| Crystal | Space group | Case | Functional | Remark | Result |
|---|---|---|---|---|---|
| Al3Tc3Hf2Sc4 | P-3m1, #164 | - | Meep, on r2SCAN | - | 365 nm extinction ratio as a wire-grid polarizer 37.3 dB; wire grid polarizer transmission (365 nm) 65 % |
| AgGa3Sb2Te2 | P-4m2 | - | Meep, on r2SCAN+rVV10 with the gap of HSE06 | - | 365 nm extinction ratio as a wire-grid polarizer 27.4 dB; wire grid polarizer transmission (365 nm) 66 % |
| LiAlSi | F-43m | gap: HSE06, wavelength: 365, period: 100, width: 30, height: 150 | an index that was given by hand | with an index that was given by hand | 365 nm extinction ratio as a wire-grid polarizer 65.6 dB; wire grid polarizer transmission (365 nm) 58 %; film refractive index at 365 nm 4.04; film extinction coefficient at 365 nm 2.41 |
| TcSrO3 | Imma, #74 | - | Meep, on r2SCAN with the gap of HSE06 | - | 365 nm extinction ratio as a wire-grid polarizer 27.6 dB; wire grid polarizer transmission (365 nm) 65 % |
| La8Ge10Si8O13 | P-3m1 | - | Meep, on r2SCAN with the gap of HSE06 | - | 365 nm extinction ratio as a wire-grid polarizer 23.7 dB; wire grid polarizer transmission (365 nm) 67 % |
| Co2ZrHfSb2 | P-4m2, #115 | - | Meep, on r2SCAN with the gap of HSE06 | - | 365 nm extinction ratio as a wire-grid polarizer 47.4 dB; wire grid polarizer transmission (365 nm) 60 % |
| Nb10Ru4O7 | P4/mmm, #123 | - | Meep, on r2SCAN | - | 365 nm extinction ratio as a wire-grid polarizer 34.6 dB; wire grid polarizer transmission (365 nm) 65 % |
| ScIr3B | Pm-3m | - | Meep, on r2SCAN | - | 365 nm extinction ratio as a wire-grid polarizer 45.2 dB; wire grid polarizer transmission (365 nm) 61 % |